DFT results

Fe₃(PO₄)₂·4H₂O (P2₁/c, no. 14) / r2SCAN+U / energy above hull: 0.0 meV/atom / density: 3.17 g/cm³; vs experiment: density = 3.19 g/cm³ (ludlamite)